{"formula": "cubic AlCNi₃", "sg": "Pm-3m", "xc": "PBEsol", "remark": "without LO-TO splitting", "maximum zone-center phonon frequency (no LO-TO splitting) [1/cm]": 671}